ordered NaTa0.5Nb0.5O3 (space group R3), ε_biax = +1% in the (0001) plane by CHGNet 0.3.0 (machine-learned potential) => volume 12.6 Å³/atom